Simulation summary

1. TiNb2Mo3(010) surface in Amm2, 4.6 Å thick film: HISS+SOC electron work function 4.51 eV